{"formula": "Al₃Ga₃P₅Sb", "sg": "Cm, monoclinic", "case": "Mg(Al) defect (site 1 of 3), 1 in every 9 substituted", "xc": "TASK", "theoretical largest gap near E_F [eV]": 1.331, "theoretical highest occupied to lowest unoccupied eigenvalue gap [eV]": 0.000}
{"formula": "PtSn₃S₅Se₃", "sg": "Pm, monoclinic", "case": "Te(S) defect (site 1 of 5), 1 in every 10 substituted", "xc": "PET-OMat-S+D3(BJ) (machine-learned potential)", "energy of substitution [eV]": 0.81}
{"formula": "Zr5TeS3", "sg": "Cm", "xc": "PET-OMat-S (machine-learned potential)", "Hill shear modulus [GPa]": 43.10, "VRH-averaged elastic modulus E [GPa]": 109.7, "ω_max(Γ) of the simulation cell [cm-1]": 310.7, "energy relative to the composition-weighted average of Zr₅Te₄ and Zr₅S₄ in their I4/m forms [meV atom⁻¹]": 9.879, "ν (Hill average)": 0.272, "longitudinal sound speed in the polycrystalline material [km s⁻¹]": 4.861}
{"formula": "MoTa₂N₃", "sg": "P-6m2, hexagonal", "case": "P(N) defect (next to 6 Ta), 1 in every 12 substituted", "xc": "PBEsol+DMFT", "largest lasting magnetic moment of any d shell in the paramagnetic regime [Bohr magnetons]": 0.124, "largest instantaneous d-shell moment m_inst [Bohr magnetons]": 1.686}
{"formula": "tetragonal YNbO4", "sg": "I41/a", "case": "Mn substituting for Nb, 1 in 10", "xc": "MS0", "theoretical largest gap near E_F [eV]": 2.651, "theoretical highest occupied to lowest unoccupied eigenvalue gap [eV]": 2.651, "lab value": "undoped YNbO4 (C2/c): optical gap 4.3 eV (luminescence excitation spectrum)"}
{"formula": "Rh₂Mn₃Se₈", "sg": "C2/m, monoclinic", "case": "Fe(Mn) defect (site 1 of 2), 1 in every 6 substituted", "xc": "r2SCAN", "remark": "not the ground state", "lattice parameter a [angstrom]": 12.61, "b-axis lattice constant [angstrom]": 7.269, "c-axis lattice parameter [angstrom]": 6.464, "avg. dopant–NN distance (6 neighbors) [angstrom]": 2.614, "atomic volume change ΔΩ/Ω_0 [%]": -1.111}
{"formula": "InCuRhZr", "sg": "F-43m, cubic", "case": "(110)-oriented surface, 6.8 Å slab", "xc": "HSE06", "near-Fermi-level density of states (DOS, window half-width ≈ 0.2 eV) [states/eV per atom]": 0.453}
{"formula": "AlPO4", "sg": "Cmcm", "case": "neutral Al vacancy, 48-atom cell, from the pure elements", "xc": "LDA", "remark": "doubtful: it includes the strain energy of another functional's geometry", "defect formation enthalpy ΔH_f [eV]": 12.48}
{"formula": "Ga4NP2As", "sg": "P3m1", "case": "(11-20) surface, 9.3 Å film", "xc": "r2SCAN", "remark": "doubtful: the cells may differ in a second way, such as a distortion that only some of them made, so their differences needn't come from the stated change", "electron affinity [eV]": 3.83}
{"formula": "Mn₅V₄Nb", "sg": "P4/mmm, tetragonal", "case": "(101)-oriented surface, 5.6 Å slab", "xc": "r2SCAN+rVV10", "near-Fermi-level density of states (DOS, window half-width ≈ 0.2 eV) [states/eV per atom]": 0.841}
{"formula": "Mo4NiCuAl10", "sg": "Pmmm", "case": "Sn substituting for Al (next to 6 Al, 2 Cu and 4 Mo), 1 in 20", "xc": "optPBE-vdW", "near-Fermi-level density of states (DOS, window half-width ≈ 0.4 eV) [states/eV per atom]": 0.424}
{"formula": "SnNiSc", "sg": "F-43m, cubic", "case": "(110)-oriented surface, 8.6 Å slab", "xc": "LDA", "E_vac − E_F [eV]": 3.67}
{"formula": "Nb₄TaSi₃", "sg": "I4/mcm, tetragonal", "xc": "r2SCAN+SOC", "remark": "doubtful: it includes the strain energy of another functional's geometry", "ΔE_f [eV atom⁻¹]": -0.69}
{"formula": "Ti2ZrCoRh2", "sg": "I4mm", "xc": "MACE-MPA-0 (machine-learned potential)", "polycrystalline transverse sound velocity [km s⁻¹]": 2.114, "elastic Debye temperature θ_D [K]": 285.9}
{"formula": "Ta₃Sr₂NaO₉", "sg": "P-3m1, trigonal", "case": "V(Ta)⁰ defect (site 1 of 2), supercell size: 30 atoms, reference: pure elements", "xc": "HSE06", "remark": "doubtful: it includes the strain energy of another functional's geometry", "defect formation enthalpy ΔH_f [eV]": 5.27}
{"formula": "Hg₂SiS₄", "sg": "I-42m, tetragonal", "case": "(101)-oriented surface, 15.1 Å slab", "xc": "r2SCAN", "theoretical minimum direct band gap [eV]": 2.181}
{"formula": "Cd3HgMg2O6", "sg": "P1", "xc": "MS0", "remark": "doubtful: it includes the strain energy of another functional's geometry", "energy relative to the composition-weighted average of Hg₂MgO₃ and Cd₂MgO₃ in their Cmc21 forms [meV atom⁻¹]": -2.314}
{"formula": "Al₄Mo", "sg": "P1, triclinic", "case": "Cd(Al) defect (site 2 of 7), 1 in every 24 substituted", "xc": "r2SCAN-L", "remark": "doubtful: it includes the strain energy of another functional's geometry", "energy of substitution [eV]": 1.59}
{"formula": "Heusler PbPd₂Sc", "xc": "LDA", "near-Fermi-level density of states (DOS, window half-width ≈ 0.2 eV) [states/eV per atom]": 0.503, "average v_F [10⁵ m/s]": 5.290}
{"formula": "Li2CdSiTeSe3", "sg": "Cm", "xc": "HSE06", "elastic Debye temperature θ_D [K]": 219.9}
{"formula": "MoTi₄", "sg": "I4/m, tetragonal", "case": "(100)-oriented surface, 3.6 Å slab", "xc": "PET-OMat-S (machine-learned potential)", "E_surf [J m⁻²]": 2.02}
{"formula": "Mo₄W₅Ta", "sg": "P4/mmm, tetragonal", "case": "(110)-oriented surface, 8.9 Å slab", "xc": "EAM (force field)", "E_surf [J m⁻²]": 2.34}
{"formula": "Mo₂TiS₃Se₃", "sg": "Cm, monoclinic", "case": "free-standing 2D crystal, 2-layer-thick film", "xc": "LDA", "theoretical band gap E_g [eV]": 0.21}
{"formula": "Al₃ZnMg₃", "sg": "P6₃/m, hexagonal", "xc": "r2SCAN", "lattice parameter a [angstrom]": 7.899, "c-axis lattice parameter [angstrom]": 4.688}